gas-phase ion-pair formation e⁻ + Pt(MeCp)Me2(NH2) → PtMe2(NH2)⁺ + MeCp⁻ + e⁻ | PBE0-D3(BJ)//ωB97X-D3(BJ) (remark: not checked against measurements) | thermochemical threshold energy at 0 K 8.22 eV
gas-phase protolysis Ir(acac)(cod) + (CH3)2NNH2 → Ir(CH3N(CH3)NH)(cod) + Hacac, Hacac: acetylacetone (enol), acac: acetylacetonate, cod: 1,5-cyclooctadiene | transition-state theory with Eckart tunneling on PW6B95-D3(BJ)//ωB97X-D3(BJ) (remark: the same calculation in ωB97M-V missed its lab check on rates) | log10 of the rate constant in cm³ molecule⁻¹ s⁻¹ (100 °C, high-pressure limit) -26.8 | log10 of the rate constant in cm³ molecule⁻¹ s⁻¹ (200 °C, high-pressure limit) -24.5 | log10 of the rate constant in cm³ molecule⁻¹ s⁻¹ (300 °C, high-pressure limit) -23.0 | log10 of the rate constant in cm³ molecule⁻¹ s⁻¹ (400 °C, high-pressure limit) -21.9
amorphous Si3N4 with 4.3 F and 4.3 NH per nm², etch step (*N)SiF3 + CHF3(g) → *N(CHF2) + SiF4(g) (CHF3 breaking the last Si-N back bond; once the site has reacted with 2 HF), at the Si that starts bonded to F at 1.57, F at 1.58, F at 1.58 and N at 1.67 Å, whose 1.67 Å bond breaks, 1.16 nm² cell | r2SCAN+rVV10 (remark: one patch of a glass that a learned potential made; one site of one small amorphous model; the surface is metastable, as it has a lower form; so low a frequency is only rough) | lower bound on the transition state's imaginary frequency 53 cm-1
SiO2(101) (α-cristobalite, 4.9 single silanols/nm²), band of the Hf-O stretch of OH bonded to Hf (mixed with the bend of OH bonded to Hf and Si; the 2nd highest in wavenumber of 3 such; one mode per cell) at the reacting site after the step O-Hf(C5H5)(OH)2* + H2O → O-Hf(OH)3* + CpH (earlier: HfCp(NMe2)3 binds at O-H and loses NMe2 as HNMe2, then H2O replaces the grafted group's NMe2 with OH, releasing HNMe2 (twice)), simulation cell of 1.6 nm² | r2SCAN+rVV10 (remark: such values missed their lab check in r2SCAN+rVV10; the product may have lower forms; less sure, as it couples to atoms that were held) | harmonic wavenumber 619 cm-1 | harmonic wavenumber with D in place of H 605 cm-1
a-InZnO (In:Zn = 1:3), O atom (bonded to 2 In and 2 Zn; to 2 In and 1 Zn without the defect; 2.69 Å from the defect) at an O vacancy holding two H (charge +2; as one H on metal and a hydroxyl; the missing O was bonded to 3 In and 1 Zn; nearest metals Zn at 1.7 Å, In at 2.0 Å, In at 2.6 Å, In at 3.0 Å and In at 3.6 Å) | HSE06 on r2SCAN geometries (remark: such values missed their lab check; a learned potential made the glass; the sign means little, as η is near 1) | quadrupole coupling C_Q of ¹⁷O 2.41 MHz
gas-phase protolysis MoH2(EtCp)2 + HCl → MoH(EtCp)2Cl + H2 | ωB97M-V//ωB97X-D3(BJ) (remark: this method missed its lab check on activation energies) | activation enthalpy at 298 K (from separated reactants, singlet path) 103.5 kJ/mol
Co(CO)4 adsorbed on Co/Si-terminated CoSi(100) precovered with 6.8 Cl per nm², 1.17 nm² cell | rev-vdW-DF2 (remark: this method missed its lab check on clean surfaces; the surface itself rearranges; the layer rearranges into a higher form than its reference, and a lower one may exist; a pose with a barely broken bond is lower; an adsorbed state may be short-lived; it may split as it lands) | adsorption energy (negative if bound) -1.41 eV
Sb-substituted GaN (P63mc, N-site dopant fraction 6.25%, dopant concentration 2.7×10²¹ cm⁻³), neutral dopants arranged periodically, fixed undoped r2SCAN cell, without spin-orbit interaction | TASK on r2SCAN geometries (remark: not checked against measurements; the valence band edge is ill-defined) | calculated mean energy of the Sb p level in the gap (above the valence band edge) 0.42 eV | calculated bottom of the Sb p level in the gap (above the valence band edge) -0.59 eV | calculated top of the Sb p level in the gap (above the valence band edge) 0.93 eV | filling of the Sb p level in the gap 100 % | share on Sb of the Sb p level in the gap 37 %
OH-terminated amorphous HfO2 (6.7 OH nm⁻²), surface O atom (bonded to 3 Hf; 3.9 Å below the adsorbate-free surface's top heavy atom) beside intact adsorbed NbCl5, areal coverage of 0.84 per square nanometer | r2SCAN+rVV10 (remark: one small patch, and a learned potential made the glass; a bond of the surface opens) | shortest bond length O-Hf 2.00 Å | longest bond length O-Hf 2.17 Å
beta-Ga2O3 (C2/m), Ca on Ga's site next to a vacancy of O, in its lowest form at each charge | r²SCAN (remark: not checked against measurements) | relaxation volume (charge +1, Fermi level at the valence band top) 8.6 Å³ | relaxation volume (charge +1, Fermi level at the conduction band bottom) 15.8 Å³ | slope of the formation energy with tensile biaxial strain in the (001) plane (charge +1, Fermi level at the valence band top) -101 meV/% | slope of the formation energy with tensile strain under uniaxial stress along [100] (charge +1, Fermi level at the valence band top) -26 meV/%
initially clean GaAs(110) after adsorption of 3.0 Br atoms per nm², reaction 1/2 Br2(g) → Br(surface), cell area 1.35 nm² | r2SCAN+rVV10 (remark: this method missed its lab check on metals; a rebuilt layer, which a real surface needn't reach) | mean reaction energy (from zero up to this coverage) -1.75 eV | mean reaction energy (from 1.5 per nm² up to this coverage) -2.02 eV
surface reaction TaF5* → TaF4* + F* on silicon-terminated TaSi2(10-12) precovered with 3.9 N(CH3)2/nm², A = 1.53 nm² | RPBE//rev-vdW-DF2 (remark: the layer rearranges into a higher form than its reference, and a lower one may exist; it binds differently on the clean surface) | energy of the transition state less that on the clean surface, both relative to the gas 2.38 eV
an O vacancy near the interface of amorphous Al2O3 on β-Ga2O3(-201), 5.0 Å into the amorphous Al2O3 from interface 1, at a site bonded to 3 Al | HSE (remark: one site in one model) | net spin moment (charge state +2) 0.00 μB | shortest distance across the vacancy, Al-Al (charge state +2) 2.93 Å
cubic VC(100) surface (Fm-3m), 16.6 Å slab model cleaved across an interlayer gap of 2.07 Å, relaxed with (1×1) periodicity, each face ending in V and C, V atom 0.18 Å deeper than the atom nearest the vacuum | r²SCAN | outward displacement from the bulk site -0.14 Å | lateral displacement from the bulk site 0.00 Å | Bader charge 1.57 e | shortest V-C distance 1.918 Å
non-crystalline In–Ga–Zn oxide with [In]:[Ga]:[Zn] = 2:1:1, O atom (bonded to 2 In, 1 Ga and 1 Zn; 2.86 Å from the defect) at interstitial H (charge +1; as a hydroxyl; nearest metals Zn at 2.5 Å, In at 2.6 Å, Zn at 2.7 Å, Ga at 2.9 Å and Zn at 2.9 Å) | LAK on r2SCAN geometries (remark: such values missed their lab check; a learned potential made the glass; includes a lasting rearrangement of the glass) | quadrupole coupling C_Q of ¹⁷O -1.33 MHz
non-crystalline In–Ga–Zn oxide with [In]:[Ga]:[Zn] = 3:1:2, In atom (neighbours O at 2.10, 2.20, 2.23, 2.24 and 2.25 Å; H at 1.96 Å; nearest metal Zn at 3.08 Å; 1.96 Å from the defect) at an O vacancy with one H 4.4 Å away (charge -1; as H on metal; the missing O was bonded to 3 In; the metals nearest to the vacant site are In at 1.5 Å, In at 2.2 Å, Ga at 2.5 Å, In at 2.7 Å and In at 3.5 Å) | HSE06 ΔSCF on r2SCAN geometries (remark: not checked against measurements; a learned potential made the glass; it may ionize in a larger cell; metals trap two of the electrons, and in HSE06 such forms are almost never as stable as charge +1; includes a lasting rearrangement of the glass; without the cell's charged background, about 0.2 eV higher per unit of positive charge) | core-level In 3d binding-energy shift (relative to its element's mean in the defect-free film) -0.11 eV
h-BN (P6_3/mmc), B_N-Mg_B, at the measured lattice, charge 0, spin 1/2, about C1 symmetry, nucleus: N with 3 B at 1.45 to 1.47 Å, 2.52 Å from the atom with the most spin | r2SCAN on HSE06 geometries | net spin on the atom (in its Voronoi cell) 0.020 electrons
tetragonal (P42/nmc) HfO2 with Nd on 6.25% of the cation sites and compensating vacancies on 1.56% of the O sites, clamped to the polar phase's (111) plane at -2% biaxial strain, in its own lowest orientation, one quasi-random Hf30Nd2O63 cell | LDA (remark: not checked against measurements; the tetragonal cell is distorted, and is tetragonal only on average; 4f levels left out) | calculated band gap (counting any defect levels) 4.10 eV
theta-Al2O3 (C2/m), vacancy of Al next to interstitial H, charge -1, spin 1/2, on the Al site with 4 O at a mean 1.77 Å, about Cs symmetry | r2SCAN on HSE06 geometries | net spin on all the Al atoms -0.01 electrons | net spin on all the H atoms 0.00 electrons | net spin on all the O atoms 1.01 electrons
transition state of the gas-phase ligand metathesis of MoOF4 with TiCl4 yielding MoOClF3 and TiCl3F, on the singlet surface | ωB97X-D3(BJ) | Ti-F distance (forming bond) 2.30 Å | Ti-F Mayer bond order (forming bond) 0.16
InAlP2 (P-4m2), Ba on Al's site, with the pure elements as reservoirs | r2SCAN with HSE06 band edges (remark: not converged with the cell's size; not checked against measurements) | formation energy with Fermi level in mid gap 1.54 eV | most stable charge with Fermi level in mid gap -1 e
vacancy-compensated Lu-doped Hf0.5Zr0.5O2 in the antipolar Pbca structure, 6.25% Lu on cation sites, 1.56% V_O on O sites, εxx = εyy = 0% referred to the polar phase's (111) plane, this phase's own lowest-energy orientation, one SQS realization, Hf15Zr15Lu2O63 | r2SCAN+rVV10 | volume per cation site 33.58 Å³ | mean in-plane stress (positive if tensile) 0.5 GPa
a-InGaO (In:Ga = 1:1), In atom (bonded to 5 O; 3.81 Å from the defect) at an O vacancy holding one H (charge +1; as H on metal; the missing O was bonded to 1 In and 2 Ga; nearest metals Ga at 1.9 Å, Ga at 1.9 Å, In at 2.4 Å, In at 3.4 Å and Ga at 3.5 Å) | r²SCAN (remark: not checked against measurements; a learned potential made the glass; without the cell's charged background, about 0.2 eV higher per unit of positive charge; with the core hole its sign may differ) | initial-state In 1s binding-energy shift (relative to its element's mean in the defect-free film) 0.55 eV | initial-state In 1s binding-energy shift (relative to the same atom without the defect) 0.03 eV
ZrN (Fm-3m), under a constant hydrostatic tension of 2 GPa, in tension along [111], other stresses relaxed, stress and strain counted from the hydrostatic state | r²SCAN | true tensile stress (at 15% tensile strain) 46.7 GPa | true tensile stress (at 17.5% tensile strain) 53.6 GPa